DFT results

According to PBE0, Si on Hf's site next to Si on Hf's site in monoclinic HfO2 (P21/c) has a binding energy Eb (positive if bound) for (Si(Hf)-Si(Hf))^{+1} formed from Si(Hf)^{0} + Si(Hf)^{+1} of 0.92 eV, a binding energy Eb (positive if bound) for (Si(Hf)-Si(Hf))^{0} formed from Si(Hf)^{0} + Si(Hf)^{0} of 0.69 eV and a binding energy Eb (positive if bound) for (Si(Hf)-Si(Hf))^{-2} formed from Si(Hf)^{-1} + Si(Hf)^{-1} of 0.49 eV.